Computed values

- CaSn2S3(110) slab in No. 139, 11.4 Å film: r2SCAN+SOC computed E_g 1.72 eV